Simulation summary

Formula  Space group  Functional  Remark  ΔE relative to P63/m [meV atom⁻¹]
willemite-II silicon nitride  -  PBE  -  99.38
gamma-Ge3N4  Fd-3m  PBE  doubtful  72.90